At the SCAN+rVV10 level, PAsTe$_{3}$ (space group P2$_{1}$/m) shows an atomic volume of 27.7 A^3/atom.